DFT results

| crystal | space group | system | functional | remark | result |
|---|---|---|---|---|---|
| Ti4Ni3 | P6/mmm | - | BLYP | doubtful: it includes the strain energy of another functional's geometry | E$_{form}$ -0.33 eV per atom |
| CGe$_{8}$Si$_{3}$ | P3m1 | - | PET-OMAD-S (machine-learned potential) | - | polycrystalline shear modulus in the Voigt-Reuss-Hill approximation 44.24 GPa; Hill-averaged Young's modulus 111.6 GPa; C11 133.2 GPa; C12 54.42 GPa; C13 36.56 GPa; C33 183.0 GPa |
| Nb$_{3}$S$_{5}$Te | Cm | - | r2SCAN+D3(BJ) | - | average volume per atom 20.8 Å³ per atom |
| HfSn$_{2}$SiO$_{6}$ | R3 | (0001) plane strained biaxially by -3%, remaining dimensions unchanged | r2SCAN+rVV10 | without LO-TO splitting | highest-frequency Γ mode without LO–TO splitting 754 cm-1 |
| NiRu$_{3}$ | Pmm2 | - | DFT (r2SCAN) | - | room-temperature resistivity 15.4 μΩ cm |
| WNbS$_{3}$Te | P3m1 | - | optB88-vdW | doubtful: it includes the strain energy of another functional's geometry | E$_{form}$ -0.90 eV per atom |
| NiGa2Se4 | P-42m | - | DFT (r2SCAN) | doubtful: the run may have ended in a false, metastable or unconverged electronic or spin state | lowest zone-center optical phonon frequency (negative if imaginary) -472.3 cm-1 |
| AlGaN2 | Pmn21 | - | DFT-PBEsol | - | average volume per atom 10.9 Å³ per atom |